| formula | space group | method | remark | formation energy [eV per atom] | lab value |
|---|---|---|---|---|---|
| monoclinic HfPdS₄ | P2/m | vdW-DF-C09 | - | -1.16 | - |
| cubic TaSi₂ (tantalum disilicide) | Fm3̄m | MACE-MPA-0 (machine-learned potential) | - | 0.49 | TaSi2 (P6222): formation enthalpy -119.3 kJ/mol, or -0.4122 eV/atom (298 K) |
| rhombohedral La₂PbZrO₆ | R3̄ | SevenNet-0 (machine-learned potential) | - | -2.90 | - |
| Li3Ag3SbAs | P3m1 | DFT-PBE | - | -0.32 | - |
| tetragonal SrAl₂TiO₆ | I4̄2m | SevenNet-0 (machine-learned potential) | - | -2.85 | - |
| MnTe | Fm-3m | DFT-PBEsol | not the ground state | 0.06 | MnTe (P63/mmc): formation enthalpy -26.6 kcal/mol (298 K, calorimetry) |
| monoclinic GaAlN₂ | Cm | PET-MAD-S 1.6 (machine-learned potential) | - | -1.16 | - |
| MgSnS2 | P4/nmm | r2SCAN+rVV10 | - | -0.87 | - |